Simulation summary

Formula	Symmetry	Theory	Result	measured
InSiHS	P21/m	r2SCAN+rVV10	highest hole effective mass in any crystal direction 2.34 m_e; VB1–VB2 splitting at the VBM 0.17 eV; closest approach in energy of the next band to the lowest conduction band in the vicinity of the CBM 0.91 eV; smallest separation ΔE_min to the next band for near-edge hole states 0.09 eV; magnitude of the exchange splitting of the conduction band edge 0.00 eV; abs(E_v↑ − E_v↓) 0.00 eV	-
zincblende indium monophosphide	F-43m	r2SCAN+rVV10	highest hole effective mass in any crystal direction 0.47 m_e; VB1–VB2 splitting at the VBM 0.00 eV; closest approach in energy of the next band to the lowest conduction band in the vicinity of the CBM 3.20 eV; smallest separation ΔE_min to the next band for near-edge hole states 0.00 eV	hole mass 0.6 m_e (298 K, density-of-states)
Ge4As2Te7	R-3m	r2SCAN+rVV10	highest hole effective mass in any crystal direction 3.73 m_e; VB1–VB2 splitting at the VBM 0.53 eV; closest approach in energy of the next band to the lowest conduction band in the vicinity of the CBM 0.00 eV; smallest separation ΔE_min to the next band for near-edge hole states 0.31 eV; averaged effective mass of the heavier carrier type (electron or hole) 0.16 m_e	-
Ag2SeO3 (silver(I) selenite)	Cm	r²SCAN	highest hole effective mass in any crystal direction 26.64 m_e; VB1–VB2 splitting at the VBM 0.68 eV; closest approach in energy of the next band to the lowest conduction band in the vicinity of the CBM 1.89 eV; smallest separation ΔE_min to the next band for near-edge hole states 0.43 eV	-
LaMg2I7	C2/m	r2SCAN+rVV10	highest hole effective mass in any crystal direction 3.03 m_e; density of states effective mass of holes m_dh 2.62 m_e; VB1–VB2 splitting at the VBM 0.22 eV; smallest separation ΔE_min to the next band for near-edge hole states 0.10 eV; abs(E_v↑ − E_v↓) 0.00 eV	-
AgCrTiS4	P2/m	r2SCAN+rVV10	highest hole effective mass in any crystal direction 0.78 m_e; VB1–VB2 splitting at the VBM 0.18 eV; closest approach in energy of the next band to the lowest conduction band in the vicinity of the CBM 0.05 eV; smallest separation ΔE_min to the next band for near-edge hole states 0.10 eV	-
HgAl2S4	I-4	r2SCAN+rVV10	highest hole effective mass in any crystal direction 2.35 m_e; VB1–VB2 splitting at the VBM 0.32 eV; smallest direct gap between the first and second conduction bands near the band edge 1.36 eV; smallest separation ΔE_min to the next band for near-edge hole states 0.00 eV	-
LuAl3C3	P63/mmc	r2SCAN+rVV10	highest hole effective mass in any crystal direction 1.03 m_e; VB1–VB2 splitting at the VBM 0.30 eV; closest approach in energy of the next band to the lowest conduction band in the vicinity of the CBM 0.17 eV; smallest separation ΔE_min to the next band for near-edge hole states 0.21 eV; averaged effective mass of the heavier carrier type (electron or hole) 0.36 m_e; contrast between the preferred directions of electrons and holes 16.1	-
TlLaSe2	Fd-3m	r2SCAN+rVV10	highest hole effective mass in any crystal direction 0.46 m_e; VB1–VB2 splitting at the VBM 0.45 eV; closest approach in energy of the next band to the lowest conduction band in the vicinity of the CBM 0.00 eV; smallest separation ΔE_min to the next band for near-edge hole states 0.41 eV; magnitude of the exchange splitting of the conduction band edge 0.00 eV; abs(E_v↑ − E_v↓) 0.00 eV	-
La2CBr2	R-3m	a calculation of effective masses (r2SCAN on HSE06+D3's structure, without spin-orbit coupling)	highest hole effective mass in any crystal direction 18.58 m_e; VB1–VB2 splitting at the VBM 0.28 eV; closest approach in energy of the next band to the lowest conduction band in the vicinity of the CBM 2.05 eV; smallest separation ΔE_min to the next band for near-edge hole states 0.17 eV	-
Cs2TlSbI6	R-3	r2SCAN+rVV10	highest hole effective mass in any crystal direction 0.25 m_e; VB1–VB2 splitting at the VBM 1.31 eV; closest approach in energy of the next band to the lowest conduction band in the vicinity of the CBM 0.00 eV; smallest separation ΔE_min to the next band for near-edge hole states 1.20 eV; max(m_e*, m_h*) over all directions 0.42 m_e; larger of the electron and hole density-of-states effective masses 0.80 m_e	-
orthorhombic germanium(II) selenide	-	r2SCAN+rVV10	highest hole effective mass in any crystal direction 1.58 m_e; VB1–VB2 splitting at the VBM 0.94 eV; closest approach in energy of the next band to the lowest conduction band in the vicinity of the CBM 1.28 eV; smallest separation ΔE_min to the next band for near-edge hole states 0.36 eV; magnitude of the exchange splitting of the conduction band edge 0.00 eV; abs(E_v↑ − E_v↓) 0.00 eV	-